First-principles data

compound, symmetry, system, functional, remark, result, observed
Hf2TiV2N5, R3m, -, r2SCAN, -, density of states within about 0.4 eV of the Fermi level 0.529 states/eV per atom, -
manganese dioxide (MnO2), Pnnm, "neutral oxygen self-interstitial, 24-atom cell", PBEsol, -, density of states within about 0.4 eV of the Fermi level 0.273 states/eV per atom; net spin moment of the cell 0.072 μB; largest spin moment on one atom 2.257 μB, -
W5Mo2, R-3m, "neutral W vacancy (next to 4 Mo and 4 W), 28-atom cell", rMS-RPBEl, -, density of states within about 0.4 eV of the Fermi level 0.513 states/eV per atom, -
ScZrRu2, Fm-3m, "neutral ruthenium-on-zirconium antisite, 32-atom cell", LDA (VWN), "doubtful: the average over energy may be far from the value at the Fermi level itself, and can even change the other way", density of states within about 0.4 eV of the Fermi level 0.539 states/eV per atom, -
Y4CNO2, I4/mmm, -, MS0, -, density of states within about 0.4 eV of the Fermi level 0.191 states/eV per atom, -
Ti3ZnC2 MAX phase, -, "magnesium on the titanium site (3-fold site), 1 in 24", r2SCAN, -, density of states within about 0.4 eV of the Fermi level 0.433 states/eV per atom, -
La2IrGe3, Fmmm, "iron on the iridium site, 1 in 4", HSE06, -, density of states within about 0.4 eV of the Fermi level 0.343 states/eV per atom; spin polarisation near the Fermi level -2.94 %; net spin moment of the cell 2.55 μB; largest spin moment on one atom 2.919 μB, -
Mn8Ga3Ge, Amm2, -, HSE06, -, density of states within about 0.4 eV of the Fermi level 0.271 states/eV per atom; spin polarisation near the Fermi level -8.84 %; largest spin moment on one atom 4.195 μB, -
B2 VRu, -, "copper on the vanadium site, 25% Cu", optB88-vdW, -, density of states within about 0.4 eV of the Fermi level 1.044 states/eV per atom, -
La2Pt2Ge3, P21/m, -, r2SCAN, -, density of states within about 0.4 eV of the Fermi level 0.389 states/eV per atom, -
PtAuCu6, P4/mmm, "iron on the platinum site, 1 in 4", r2SCAN, "doubtful: the run may have ended in a false, metastable or unconverged electronic or spin state", density of states within about 0.4 eV of the Fermi level 0.329 states/eV per atom; spin polarisation near the Fermi level -23.85 %, -
Zr3VIn2C2, P3m1, "phosphorus on the carbon site (next to 3 V and 3 Zr), 1 in 8", HSE06, "doubtful: the cells may be in different spin or electronic states, so their differences needn't come from the stated change", density of states within about 0.4 eV of the Fermi level 0.298 states/eV per atom; net spin moment of the cell 2.535 μB, -
triiron aluminide (Fe3Al), Fm-3m, -, MS1, -, density of states within about 0.4 eV of the Fermi level 0.880 states/eV per atom; spin polarisation near the Fermi level -52.41 %; largest spin moment on one atom 2.470 μB, "ordered moment 2.16 μB (DO3, for Fe, 298 K, Fe_II site (8 Fe neighbours), spin moment, neutron diffraction)"
La5Co2Te, Fmmm, -, PBEsol, -, density of states within about 0.4 eV of the Fermi level 1.075 states/eV per atom, -
HgGeTe, P3m1, -, r2SCAN, -, density of states within about 0.4 eV of the Fermi level 0.133 states/eV per atom, -
BaVNiAs2, I-4m2, "cobalt on the nickel site, 1 in 5", PBEsol, -, density of states within about 0.4 eV of the Fermi level 0.653 states/eV per atom; spin polarisation near the Fermi level 35.38 %; net spin moment of the cell 4.461 μB; largest spin moment on one atom 0.987 μB, -